Simulation summary

Nb (space group Im-3m), free-standing 0.57 nm diameter [111] nanowire, 4 atoms per repeat
functional: r2SCAN meta-GGA
remark: this method missed its lab check on elements' work functions; magnetic here, unlike the bulk, perhaps spuriously
work function Φ: 3.72 eV